Simulation summary

compound & space group & case & theory & remark & result \\
\hline
coherent epitaxial film of Al$_{0.25}$Ga$_{0.75}$N on the (0001) surface of GaN & - & Al atom (bonded to 3 N at 1.87 to 1.90 Å; 1.9 Å from the defect's centre; 6.2 Å into the Al0.25Ga0.75N from the interface at the N face (000-1) of GaN) at an N vacancy (charge 0; spin moment 1 μB; 6.1 Å into the Al0.25Ga0.75N from the interface at the Ga face (0001) of GaN) in a stack & PBEsol ΔSCF on HSE06 geometries & atoms' shifts narrowly missed their lab check; one small model of the interface; the alloy is an ordered stand-in; the mean of any spin-split line; includes a move of the unpaired electrons, which photoemission may not show; the frozen core made Al's shifts 12% off in test molecules & Al 2p BE shift vs. the same atom without the defect 0.04 eV \\
gas-phase ligand exchange between ZrF$_4$ and SiH(CH$_3$)$_3$ to form ZrHF$_3$ and SiF(CH$_3$)$_3$ & - & - & PW6B95-D3(BJ)//ωB97X-D3(BJ) & not checked against measurements & molar reaction enthalpy Δ$_r$H at T = 298 K 66.1 kJ/mol \\
amorphous ternary oxide containing gallium and zinc in a mole ratio of 5 to 1 & - & Ga atom (bonded to 4 O at 1.83 to 1.87 Å) (the lower in coupling of 2 such), defect-free, quenched sample 8 & r²SCAN & such values missed their lab check; a learned potential made the glass & ⁷¹Ga quadrupole coupling C_Q (eQV_zz/h) -8.6 MHz; quadrupolar asymmetry parameter η$_Q$ 0.41 \\
zinc blende GaN co-doped with 8.33% Be and 8.33% Zr on the cation sites & - & stress-free, one quasi-random Ga40Be4Zr4N48 cell & HSE06 on r2SCAN+rVV10 geometries & not checked against measurements & valence band top measured from that of the wurtzite phase, using anion alignment -0.12 eV; CBM relative to wurtzite CBM (aligned at the anions) -0.15 eV \\
bixbyite In2O3 & Ia-3 & Sn on In's site next to a vacancy of O, on the In site with 6 O neighbours at a mean 2.19 Å, net spin 1 μB at charge +2 and 0 μB at charge +1 & DD-r2SCAN & one charge is never the lowest (negative U); the pair isn't bound at some charges; such values missed their lab check & vertical photoionisation energy for electron release from charge state +1 1.86 eV \\
HfSiO4 & I41/amd & Al on Si's site next to a vacancy of O, charge 0, spin 1/2, about Cs symmetry, nucleus: Si with 4 O at 1.63 to 1.65 Å, 5.46 Å from the atom with the most spin & r2SCAN on HSE06 geometries & the isotropic part lacks core polarization & isotropic HFCC of ²⁹Si -18.7 MHz; anisotropic ²⁹Si hyperfine constant b (A∥ = a + 2b) -0.75 MHz \\
oxygen-vacancy–hydrogen complex near the interface of an amorphous SiO$_2$ film on amorphous InGaZnO$_4$ & - & 6.4 Å into the amorphous InGaZnO4 from interface 1 & r²SCAN & one site in one model; the defect moves or rebonds away from this site; a lower structure may be missing; the passivant doesn't stay bonded at the defect; includes a wider rearrangement of the stack; an unsure charge correction; its depth differs with its charge; not checked against measurements & hydrogen binding energy (positive when bound, relative to the free atom) for E$_F$ at the top of the valence band of amorphous InGaZnO$_4$ 4.33 eV; E$_{bind}$ of H (isolated-atom reference, positive = stable against loss of the atom), E$_F$ at mid-gap of amorphous InGaZnO$_4$ 3.57 eV; detachment energy of hydrogen as a free atom when the Fermi level lies at the conduction band edge of amorphous InGaZnO$_4$ 2.82 eV \\
the aqueous reaction HF + GeF3(NH2) → NH3 + GeF4 & - & undissociated molecules at 1 mol/L in pure water, no explicit solvent & LC-ωPBE-D3(BJ)/SMD//B3LYP-D4 & checked against only a few measurements; the continuum hydrates HF too weakly & Δ$_r$G(25 °C) 4.5 kJ/mol \\
ordered Hf$_{0.5}$Zr$_{0.5}$O$_2$ & Pc & $\mathrm{Y_{Hf}}$-$\mathrm{N_{O}}$ pair, polar orthorhombic phase, Hf and Zr in alternate (001) planes, charge +3, spin 1/2, on the O site with 2 Hf and 1 Zr at a mean 2.11 Å, about C1 symmetry, nucleus: Y with 7 O at 2.09 to 2.77 Å and 1 N at 2.34 Å, part of the defect, 2.34 Å from the atom with the most spin & PBEsol on HSE06 geometries & the isotropic part lacks core polarization & ⁸⁹Y isotropic hyperfine coupling constant -2.76 MHz; ⁸⁹Y uniaxial hyperfine constant (A∥ − a$_{iso}$)/2 -3.27 MHz \\
an O vacancy with added S near the interface of amorphous La2O3 on amorphous SiO2 & - & 0.5 Å into the amorphous La2O3 from interface 1 & r²SCAN & one site in one model; the glass itself may hold the carrier; includes a wider rearrangement of the stack; its depth differs with its charge; the same calculation in HSE06 missed its lab check & trap energy E$_T$ − E$_V$ for the 0/-2 transition, with respect to the a-La$_2$O$_3$ valence band 3.35 eV \\
clean AlN(10$\bar{1}$0) surface & - & C atom (in C4H10AlO; bonded to H, O and 2 C) of reacted AlMe2(OiPr) (split into C4H10AlO (on Al and N) and CH3 (on Al)), coverage 0.59 per nm² & r2SCAN ΔSCF on r2SCAN+rVV10 geometries & not checked against measurements; other products may be lower & shift in carbon 1s binding energy from that of carbon bonded to H, O and 2 C in an isolated AlMe2(OiPr) molecule -0.22 eV; initial-state part of the C 1s shift (relative to C bonded to H, O and 2 C in gaseous AlMe2(OiPr)) 0.88 eV; core-hole screening contribution to the C 1s shift relative to C bonded to H, O and 2 C in gaseous dimethylaluminium isopropoxide -1.10 eV \\
cubic cobalt monosilicide & P2$_1$3 & bound P–vacancy pair, with the vacancy on the Co site,, P next to 6 Co and 4 Si, one Si atom moved from its own site to a site of Co, including the vacancy's formation, P taken from P2 gas, removed Co referred to the pure element & RPBE on rescaled r2SCAN geometries & not checked against measurements & solution energy without ZPE correction 2.89 eV; solution energy E$_{sol}$ with r²SCAN ZPE 2.93 eV \\
silanol-terminated SiO$_2$ (α-cristobalite, (101) face) with 4.9 single ≡Si–OH sites per nm² & - & V atom (in C3H8O2V; bonded to 2 O and H, and to O of the surface) of the adsorbed product of the step O-VO(OiPr)2* → O-VHO(OiPr)* + Me2C=O (earlier: VO(OiPr)3 binds at O-H and loses OiPr as iPrOH), coverage 0.61 per nm² & r2SCAN on r2SCAN+rVV10 geometries & the product may have lower forms; less sure, as electrons probably drifted into a level that the hole pulls down & net Bader charge of the core-ionized vanadium atom, core-hole charge included 1.73 e; Bader electrons gained by the adsorbate upon core-hole creation (overestimates the charge transfer) 0.37 \\
hexagonal ruthenium & P6$_3$/mmc & random substitution of ruthenium by antimony, 3.1 per 100 lattice sites, atoms at rest, averaged over directions & LDA + Kubo-Greenwood on PBEsol geometries & - & residual electrical resistivity 26.4 μΩ·cm; residual resistivity per unit defect concentration 8.4 μΩ cm per % of sites \\
Al$_2$O$_3$ film on the Ge(001) substrate & - & added F atom (bonded to 1 Al at 1.92 Å and 1 Ge at 2.02 Å with an angle of 126°; 0.4 Å into the amorphous Al2O3 from the interface) at a Ge dangling bond (backed by three Ge) with added F (charge 0; 0.1 Å into the amorphous Al2O3 from the interface) in a stack & r2SCAN ΔSCF on HSE06 geometries & atoms' shifts narrowly missed their lab check; one small model of the interface; includes a wider rearrangement of the stack & F 1s peak position in binding energy (zero at the Ge VBM, one-point experimental calibration) 684.30 eV \\
hexagonal germanium dioxide & - & $\mathrm{Y_{Ge}}$-$\mathrm{Al_{Ge}}$ pair, charge -1, spin 1/2, about C1 symmetry, nucleus: O with 1 Al at 1.72 Å and 1 Ge at 1.72 Å, 2.63 Å from the atom with the most spin & r2SCAN on HSE06 geometries & - & quadrupolar coupling constant χ of oxygen-17 -5.97 MHz; local spin population from Voronoi analysis 0.050 electrons \\